Calculated properties

We ran r²SCAN+rVV10 on C3H10Br3HgN (P21/c) and found that its absolute value of eQV_zz/h at the mercury nucleus is 331 MHz and its highest-frequency Hg NQR line is 166 MHz.
When CuHg2InS4 (Pmn2_1) is calculated with DFT-r2SCAN, the absolute value of eQV_zz/h at the mercury nucleus is 44.3 MHz and the highest-frequency Hg NQR line is 23.2 MHz.
We ran DFT-r2SCAN on LiIrPt2 (Cmmm) and found that its absolute value of eQV_zz/h at the iridium nucleus is 107 MHz, its highest-frequency Ir NQR line is 55.3 MHz, its electric field gradient Vzz at Pt is 10.4 ×10²¹ V/m² and its EFG asymmetry parameter η at the Pt site is 0.24.
We ran DFT-r2SCAN on HfZrFe2Ir2Al2 (P-4m2) and found that its absolute value of eQV_zz/h at the iridium nucleus is 16.9 MHz and its highest-frequency Ir NQR line is 9.31 MHz.
When W3RuIr2 (P4/mmm) is calculated with DFT-r2SCAN, the absolute value of eQV_zz/h at the iridium nucleus is 61.4 MHz and the highest-frequency Ir NQR line is 30.7 MHz.
When Cr4RuIr3 (I4/mmm) is calculated with DFT-r2SCAN, the absolute value of eQV_zz/h at the ruthenium nucleus is 22.5 MHz and the highest-frequency Ru NQR line is 6.76 MHz.
When Rb2LiHgCl5 (Cmc21) is calculated with r²SCAN+rVV10, the absolute value of eQV_zz/h at the mercury nucleus is 195 MHz and the highest-frequency Hg NQR line is 102 MHz.
We ran DFT-r2SCAN on VIrSi (Pnma) and found that its absolute value of eQV_zz/h at the iridium nucleus is 144 MHz and its highest-frequency Ir NQR line is 78.4 MHz.
When Cs2AuO2 (I4/mmm) is calculated with r²SCAN+rVV10, the absolute value of eQV_zz/h at the gold nucleus is 818 MHz, the highest-frequency Au NQR line is 436 MHz, the electric field gradient Vzz at O is -11.2 ×10²¹ V/m², the EFG asymmetry parameter η at the O site is 0.12, the absolute value of eQV_zz/h at the oxygen nucleus is 6.91 MHz and the highest-frequency O NQR line is 2.07 MHz.
When C14H12Cl2N2O2Os (C2/c) is calculated with r²SCAN+rVV10, the absolute value of eQV_zz/h at the osmium nucleus is 760 MHz, the highest-frequency Os NQR line is 380 MHz, the electric field gradient Vzz at O is 1.24 ×10²¹ V/m², the EFG asymmetry parameter η at the O site is 1, the absolute value of eQV_zz/h at the oxygen nucleus is 0.765 MHz and the highest-frequency O NQR line is 0.203 MHz.
We ran DFT-r2SCAN on Sr2Ir2Ge (C2/c) and found that its absolute value of eQV_zz/h at the iridium nucleus is 421 MHz and its highest-frequency Ir NQR line is 227 MHz.
When Pd2PtAu2 (R-3m) is calculated with DFT-r2SCAN, the absolute value of eQV_zz/h at the gold nucleus is 40.2 MHz and the highest-frequency Au NQR line is 20.1 MHz.